First-principles data

When B2 Hf1 Ni2 (I4/mmm, tetragonal) is calculated with HSE06 (remark: doubtful: it includes the strain energy of another functional's geometry), the formation energy per atom is -0.62 eV/atom.